At the r2SCAN+rVV10 level, Sr2TeI2 in P-3m1 (at 300 K) shows a frequency ω at which the normalized cumulative κL reaches 50% of 33 1/cm and a frequency ω at which the normalized cumulative κL reaches 90% of 65 1/cm.
At the DFT-HSE06 level, AgZnAlF6 in P-31c, no. 163 shows an electronic part of the relative permittivity (εel) of 2.13, a refractive index n of 1.46, a refractive index anisotropy (Δn) of 0.020, a sub-bandgap reflectance of 0.035 and an αel of 7.71 Å³ per formula unit.
According to HSE06 + SOC, electrons in the conduction band of Mg2Al2Te2S3 in P-3m1, no. 164 has a thermoelectric power at 900 K and a carrier density of 1e+18 cm⁻³ of -659 uV/K, a thermoelectric power at 900 K and a carrier density of 1e+19 cm⁻³ of -461 uV/K, a thermoelectric power at 900 K and a carrier density of 1e+20 cm⁻³ of -267 uV/K and a thermoelectric power at 900 K and a carrier density of 1e+21 cm⁻³ of -105 uV/K.
According to r2SCAN+U, CaCrO(PO4) in C2/c, no. 15 has an average on-site force constant of Ca of 129 N/m, an average on-site force constant of Cr of 367 N/m, an average on-site force constant of P of 971 N/m and an average on-site force constant of O of 318 N/m.